| Crystal | Space group | Theory | Result |
|---|---|---|---|
| NaW₃Te₃ | C2/m, no. 12 | r²SCAN+rVV10 | net transport spin polarization along the majority-spin direction 0.00 %; √⟨v_F²⟩ 4.66 10⁵ m/s; minimum directional plasma frequency 0.32 eV; product of bulk resistivity and electron mean free path 103.8 10⁻¹⁶ Ω m²; best-axis ρλ product 38.5 10⁻¹⁶ Ω m²; resistivity–mean free path product along the least favorable axis 864.4 10⁻¹⁶ Ω m² |
| ordered Hf₀.₅Ti₀.₅N | R3̄m, no. 166 | r2SCAN | net transport spin polarization along the majority-spin direction 0.00 %; minimum directional plasma frequency 6.27 eV; plasma frequency maximized over polarization directions 7.31 eV; product of bulk resistivity and electron mean free path 7.5 10⁻¹⁶ Ω m²; best-axis ρλ product 7.0 10⁻¹⁶ Ω m²; resistivity–mean free path product along the least favorable axis 8.7 10⁻¹⁶ Ω m² |
| CsHf₂Zr₄As₃Te₆ | C2/m, no. 12 | r2SCAN | net transport spin polarization along the majority-spin direction 0.00 %; minimum directional plasma frequency 0.21 eV; plasma frequency maximized over polarization directions 3.73 eV; product of bulk resistivity and electron mean free path 31.5 10⁻¹⁶ Ω m²; best-axis ρλ product 20.9 10⁻¹⁶ Ω m²; √⟨v_F²⟩ 5.44 10⁵ m/s |
| SrCa₂ | Immm, no. 71 | r2SCAN | net transport spin polarization along the majority-spin direction 0.00 %; minimum directional plasma frequency 3.56 eV; plasma frequency maximized over polarization directions 3.87 eV; product of bulk resistivity and electron mean free path 17.4 10⁻¹⁶ Ω m²; best-axis ρλ product 16.0 10⁻¹⁶ Ω m²; resistivity–mean free path product along the least favorable axis 18.5 10⁻¹⁶ Ω m² |
| CaTaS₃ | Pnma, no. 62 | r2SCAN | net transport spin polarization along the majority-spin direction 0.00 %; minimum directional plasma frequency 0.28 eV; plasma frequency maximized over polarization directions 3.24 eV; product of bulk resistivity and electron mean free path 59.4 10⁻¹⁶ Ω m²; best-axis ρλ product 21.3 10⁻¹⁶ Ω m²; √⟨v_F²⟩ 3.97 10⁵ m/s |
| In2ClF2 | I4/mmm | r²SCAN+rVV10 | net transport spin polarization along the majority-spin direction 0.00 %; √⟨v_F²⟩ 3.63 10⁵ m/s; minimum directional plasma frequency 2.12 eV; product of bulk resistivity and electron mean free path 26.9 10⁻¹⁶ Ω m²; best-axis ρλ product 17.5 10⁻¹⁶ Ω m²; resistivity–mean free path product along the least favorable axis 36.7 10⁻¹⁶ Ω m² |
| TlSe | I4/mmm, no. 139 | r2SCAN | net transport spin polarization along the majority-spin direction 0.00 %; minimum directional plasma frequency 2.88 eV; plasma frequency maximized over polarization directions 7.21 eV; product of bulk resistivity and electron mean free path 13.8 10⁻¹⁶ Ω m²; best-axis ρλ product 10.0 10⁻¹⁶ Ω m²; resistivity–mean free path product along the least favorable axis 58.8 10⁻¹⁶ Ω m² |
| CsAu₄Ga₄ | I4/m, no. 87 | r2SCAN | net transport spin polarization along the majority-spin direction 0.00 %; ħω_p,max − ħω_p,min 0.89 eV |
| Y₂Au₆Cd | I4/mmm, no. 139 | r2SCAN | net transport spin polarization along the majority-spin direction 0.00 %; minimum directional plasma frequency 5.03 eV; plasma frequency maximized over polarization directions 5.32 eV; product of bulk resistivity and electron mean free path 15.6 10⁻¹⁶ Ω m²; best-axis ρλ product 15.5 10⁻¹⁶ Ω m²; resistivity–mean free path product along the least favorable axis 16.0 10⁻¹⁶ Ω m² |
| HgBiSb | C2/m, no. 12 | r²SCAN+rVV10 | net transport spin polarization along the majority-spin direction 0.00 %; √⟨v_F²⟩ 9.96 10⁵ m/s; minimum directional plasma frequency 3.07 eV; product of bulk resistivity and electron mean free path 24.6 10⁻¹⁶ Ω m²; best-axis ρλ product 13.9 10⁻¹⁶ Ω m²; resistivity–mean free path product along the least favorable axis 44.2 10⁻¹⁶ Ω m² |
| Sr₂BiSnO₆ | P2₁/c, no. 14 | r2SCAN | net transport spin polarization along the majority-spin direction 0.00 %; minimum directional plasma frequency 2.01 eV; plasma frequency maximized over polarization directions 2.45 eV; product of bulk resistivity and electron mean free path 39.0 10⁻¹⁶ Ω m²; best-axis ρλ product 32.2 10⁻¹⁶ Ω m²; resistivity–mean free path product along the least favorable axis 47.4 10⁻¹⁶ Ω m² |
| SnTe₂ | P3̄m1, no. 164 | r²SCAN+rVV10 | net transport spin polarization along the majority-spin direction 0.00 %; √⟨v_F²⟩ 4.35 10⁵ m/s; minimum directional plasma frequency 2.02 eV; product of bulk resistivity and electron mean free path 49.1 10⁻¹⁶ Ω m²; best-axis ρλ product 37.0 10⁻¹⁶ Ω m²; resistivity–mean free path product along the least favorable axis 58.6 10⁻¹⁶ Ω m² |
| NaCl-type GeAs | - | r2SCAN | net transport spin polarization along the majority-spin direction 0.00 %; minimum directional plasma frequency 10.26 eV; plasma frequency maximized over polarization directions 10.26 eV; product of bulk resistivity and electron mean free path 7.9 10⁻¹⁶ Ω m²; best-axis ρλ product 7.9 10⁻¹⁶ Ω m²; resistivity–mean free path product along the least favorable axis 7.9 10⁻¹⁶ Ω m² |
| RbBiO₃ | Pm3̄m, no. 221 | r2SCAN | net transport spin polarization along the majority-spin direction 0.00 %; minimum directional plasma frequency 2.52 eV; plasma frequency maximized over polarization directions 2.52 eV; product of bulk resistivity and electron mean free path 32.0 10⁻¹⁶ Ω m²; best-axis ρλ product 32.0 10⁻¹⁶ Ω m²; resistivity–mean free path product along the least favorable axis 32.0 10⁻¹⁶ Ω m² |
| Cs₆NiAs₂ | Cmcm, no. 63 | r2SCAN | net transport spin polarization along the majority-spin direction 0.00 %; minimum directional plasma frequency 0.43 eV; plasma frequency maximized over polarization directions 2.31 eV; product of bulk resistivity and electron mean free path 65.3 10⁻¹⁶ Ω m²; best-axis ρλ product 37.0 10⁻¹⁶ Ω m²; resistivity–mean free path product along the least favorable axis 962.6 10⁻¹⁶ Ω m² |
| Sn₂MoS₂ | Amm2, no. 38 | r2SCAN | net transport spin polarization along the majority-spin direction 0.00 %; minimum directional plasma frequency 1.31 eV; plasma frequency maximized over polarization directions 8.01 eV; product of bulk resistivity and electron mean free path 14.2 10⁻¹⁶ Ω m²; best-axis ρλ product 9.7 10⁻¹⁶ Ω m²; resistivity–mean free path product along the least favorable axis 128.6 10⁻¹⁶ Ω m² |